Calculated properties

bare TiN(100) versus amorphous SiO2 with 4.1 OH per nm², initial uptake of tricarbonyl(1,3-cyclohexadiene)ruthenium after the inhibitor (dimethylamino)trimethylsilane (100 Pa; a full layer wherever it stays), precursor at 10 Pa
functional: transition-state theory on optB88-vdW//r2SCAN+rVV10 (no better than guessing on published processes)
remark: r2SCAN+rVV10 missed its lab check on sticking probabilities; first steps on ideal surfaces, not a film's selectivity; one patch of a glass that a learned potential made; the limits are for a further step that takes 1 s or no time; the slab has a lower form; this approach missed its lab check on selectivity; uptake on SiO2 is rough; uptake on TiN(100) may be too high
lower limit of log10 of the uptake rate on TiN(100) over that on SiO2 (150 °C): 17.6
lower limit of log10 of the uptake rate on TiN(100) over that on SiO2 (250 °C): 13.9
upper limit of log10 of the uptake rate on TiN(100) over that on SiO2 (150 °C): 53.3
upper limit of log10 of the uptake rate on TiN(100) over that on SiO2 (250 °C): 44.0